Task: estimate the hybrid DFT (HSE06) result for a Sr2GaWO6(100) slab in #14 (terminated by half a plane of Ga over O, from the bulk band edges).
Answer: conduction band minimum below the vacuum level 2.28 eV

Q: What does r²SCAN with HSE06 band edges give for Mo on Ta's site in BaTa2O6 in P-31m (remark: further charges may be stable)?
A: The E_ZPL (hole capture, initial charge 0) is 3.12 eV, the reorganisation energy λ for hole capture by a centre of charge 0 is 1.01 eV, the mean phonon energy of the q → q + 1 hole-capture transition with q = 0 is 71 meV, the classical activation energy for non-radiative capture of a hole by the defect with charge 0 is 1.10 eV, the free-to-bound emission peak (radiative hole capture, initial q = 0) is 2.11 eV and the spectral width of the emission at T = 300 K (h⁺ capture, initial q = 0) is 0.67 eV.

Q: What does hybrid DFT (HSE06) give for an interstitial H atom in Ag2MgSiTe4 in #121?
A: The (+1/-1) thermodynamic transition level above the valence band edge is 0.60 eV and the (+1/-1) thermodynamic transition level below the conduction band edge is 0.82 eV.

Q: What does r²SCAN+rVV10 give for PTeS3 in P21/c?
A: The V/N is 26.5 Å^3/atom.

Q: What does DFT (r2SCAN) give for the (100) surface of W2Ga5 in P4/mbm (ending in half a plane of Ga over Ga and W)?
A: The work function Φ is 4.73 eV.

Q: What does r²SCAN on a learned potential's paths give for Pd migration by the vacancy mechanism in MgPd7Cu4 in P-1 (path: the easiest that leads in all three directions)?
A: The migration barrier Em for 3D percolation is 0.85 eV.

Q: What does r²SCAN with HSE06 band edges give for interstitial Mg in ordered Mg0.25Zn0.75O in #31 (defect formation energy minimized over growth conditions) (remark: further charges may be stable)?
A: The ΔEf(q = +2) with the Fermi energy at the VBM is -2.08 eV, the ΔEf(q = +1) with the Fermi energy at the VBM is 0.89 eV and the ΔEf(q = 0) with the Fermi energy at the VBM is 4.04 eV.

Q: What does DFT (r2SCAN) give for a BaZn2Al2(101) slab in #139 (terminated by Zn over Al)?
A: The surface energy is 0.90 J m-2.

Q: What does DFT (r2SCAN) give for the (201) surface of LaS2 in Pnma (ending in S over S and 2 S)?
A: The surface energy is 0.57 J m-2.

Q: What does DFT (r2SCAN) give for a LaPt2B(0001) slab in #180 (terminated by half a plane of B over LaPt2)?
A: The displacement of surface boron atoms away from the middle of the slab is -0.84 Å.

Q: What does DFT (r2SCAN) give for a TaRu3(0001) slab in #187 (terminated by Ru over Ru and Ta and, on the other side, terminated by Ru over Ta)?
A: The average surface energy is 2.56 J m-2 and the isotropic part of the mean tensile surface stress is 0.6 N/m.

Q: What does DFT (r2SCAN) give for a La5O2NS4(201) slab in #12 (terminated by S over N)?
A: The displacement of surface sulfur atoms away from the middle of the slab is 0.01 Å.